Calculated properties

Crystal & System & Method & Remark & Areal density of contacts from the film's Hf to the electrode's Ag [per nm²] & Shortest length of contacts from the film's Hf to the electrode's Ag [Å] & Mean length of contacts from the film's Hf to the electrode's Ag [Å] \\
\hline
ferroelectric Pca2_1 Hf₀.₅Zr₀.₅O₂(001) film sandwiched between Ag(110) electrodes under short-circuit conditions & 8 cation planes, ordered alloy, fcc Ag strained to fit the film, single-domain abrupt model, P vs cubic fluorite, at the interface the polarization leaves from & r2SCAN+rVV10 & not checked against measurements; the electrode is strained by up to 6.8%; an electrode reconstructed; the film reconstructed here & 5.0 & 3.50 & 3.62 \\